When Au5 O2 Rb7 in Immm, orthorhombic is calculated with r2SCAN + spin-orbit coupling, the hole-band spin splitting is 0.00 meV, the linear spin-splitting coefficient for holes is 0.00 eV Å, the conduction-electron spin splitting is 0.00 meV and the SOC-induced spin-splitting parameter α (conduction band) is 0.00 eV Å. When Cs3ZrOF5 in I4mm is calculated with r2SCAN + spin-orbit coupling, the hole-band spin splitting is 9 meV and the conduction-electron spin splitting is 0.00 meV. When C2 Li1 O2 in C2/m, monoclinic is calculated with r2SCAN + spin-orbit coupling, the hole-band spin splitting is 0.00 meV, the linear spin-splitting coefficient for holes is 0.00 eV Å, the conduction-electron spin splitting is 0.00 meV and the SOC-induced spin-splitting parameter α (conduction band) is 0.00 eV Å. When Cd1 Na2 O2 in P21/c, monoclinic is calculated with r2SCAN + spin-orbit coupling, the hole-band spin splitting is 0.00 meV, the linear spin-splitting coefficient for holes is 0.00 eV Å, the conduction-electron spin splitting is 0.00 meV and the SOC-induced spin-splitting parameter α (conduction band) is 0.00 eV Å. When Cl6 Li2 Ti1 in R-3, rhombohedral is calculated with r2SCAN + spin-orbit coupling, the hole-band spin splitting is 0.00 meV, the linear spin-splitting coefficient for holes is 0.00 eV Å, the conduction-electron spin splitting is 0.00 meV and the SOC-induced spin-splitting parameter α (conduction band) is 0.00 eV Å. When In1 La3 S6 in P21212, orthorhombic is calculated with r2SCAN + spin-orbit coupling, the hole-band spin splitting is 0.00 meV and the conduction-electron spin splitting is 0.00 meV. We ran r2SCAN + spin-orbit coupling on RbK3F4 in Cmmm and found that its hole-band spin splitting is 0.00 meV, its linear spin-splitting coefficient for holes is 0.00 eV Å, its conduction-electron spin splitting is 0.00 meV and its SOC-induced spin-splitting parameter α (conduction band) is 0.00 eV Å. We ran r2SCAN + spin-orbit coupling on Ba1 Cl6 Na1 Tl1 in P312, trigonal and found that its hole-band spin splitting is 13 meV and its conduction-electron spin splitting is 0.00 meV.